{"formula": "hafnium titanium silicide Hf2TiSi2", "sg": "P4/mbm, tetragonal", "xc": "r²SCAN", "elastic constant C33 [GPa]": 238.2, "elastic constant C44 [GPa]": 137.9, "Poisson's ratio (Hill average)": 0.211, "longitudinal speed of sound in a polycrystal [km/s]": 5.802, "transverse speed of sound in a polycrystal [km/s]": 3.511, "elastic Debye temperature [K]": 448.4}
{"formula": "BZO", "sg": "I4/mcm, tetragonal", "case": "Te_Zr defect, 1 in 8", "xc": "MACE-MPA-0+D3(BJ) (machine-learned potential)", "substitution energy [eV]": 7.3}
{"formula": "3C-aluminum nitride", "case": "Ag_Al defect, 1 in 27", "xc": "HSE", "remark": "doubtful: it includes the strain energy of another functional's geometry", "substitution energy [eV]": 8.6}
{"formula": "Sr2ScRuO6", "sg": "R-3", "case": "neutral Sc-on-Sr antisite, 30-atom cell, from the pure elements", "xc": "HSE", "remark": "not the ground state; doubtful: it includes the strain energy of another functional's geometry", "formation energy [eV]": -0.5}
{"formula": "silver tin antimonide AgSn5Sb4", "sg": "I4/mmm, tetragonal", "xc": "PET-MAD-S 1.6 (machine-learned potential)", "elastic constant C44 [GPa]": 4.44, "Poisson's ratio (Hill average)": 0.360}
{"formula": "W4RuIr3", "sg": "Fmm2", "xc": "r²SCAN", "density of states within about 0.4 eV of the Fermi level [states/eV per atom]": 0.719, "energy of mixing from WIr and WRu in the Pmma structure [meV/atom]": -6.290}
{"formula": "Nb-Mo-Cr compound NbMoCr4", "sg": "F-43m, cubic", "case": "vanadium at the Mo position, 1 in 4", "xc": "GGA-PBEsol", "substitution energy [eV]": -0.2}
{"formula": "Y-Ni-In compound Y6NiIn2", "sg": "P-62m, hexagonal", "case": "Zr_Y defect (14-fold site), 1 in 18", "xc": "r²SCAN", "substitution energy [eV]": 0.2}
{"formula": "Mn-Fe compound Mn3Fe4", "sg": "I4/mmm, tetragonal", "xc": "r²SCAN", "calculated band gap [eV]": 0.0}
{"formula": "Ca2RhAgN", "sg": "P4/mmm", "xc": "GGA-PBEsol", "density of states within about 0.4 eV of the Fermi level [states/eV per atom]": 0.377}
{"formula": "francium thallium aluminum fluoride Fr2TlAlF6", "sg": "Fm-3m, cubic", "xc": "r2SCAN+D3(BJ)", "electron effective mass [m_e]": 1.06}
{"formula": "NbW3Mo8", "sg": "Cmmm", "case": "(010) surface, 14.1 Å film", "xc": "vdW-DF", "remark": "doubtful: it includes the strain energy of another functional's geometry", "surface energy [J/m2]": 3.3}
{"formula": "Sr-Au-Al compound SrAu2Al2", "sg": "P4/nmm, tetragonal", "xc": "r2SCAN+SOC", "density of states within about 0.2 eV of the Fermi level [states/eV per atom]": 0.408}
{"formula": "Ir-Co-Ni compound IrCo10Ni3", "sg": "P3m1, trigonal", "case": "Cu_Ni defect (site 1 of 3), 11.1% Cu", "xc": "r²SCAN", "density of states within about 0.4 eV of the Fermi level [states/eV per atom]": 0.823, "spin polarisation near the Fermi level [%]": -63.54, "net spin moment of the cell [μB]": 61.33, "largest spin moment on one atom [μB]": 2.067}
{"formula": "Ga8Te3Se4S", "sg": "P1, triclinic", "case": "Bi_Se defect (site 3 of 4), 1 in 8", "xc": "DFT-LDA", "remark": "doubtful", "net spin moment of the cell [μB]": 0.256, "largest spin moment on one atom [μB]": 0.047}
{"formula": "Ca-Rh-Sn compound CaRhSn2", "sg": "Cmcm, orthorhombic", "case": "(001) surface, 11.2 Å film", "xc": "SCAN+rVV10", "work function [eV]": 4.2}